Computed values

PBEsol against the same mixture relaxed again predicts that Fe3B2 [P4/mbm] (compare: mixture) has a PBEsol energy relative to the mixture of competing phases of 55 meV per atom.
PBEsol against the same mixture relaxed again gives TiP2 [Pnma] (compare: mixture) a PBEsol energy relative to the mixture of competing phases of -111 meV per atom.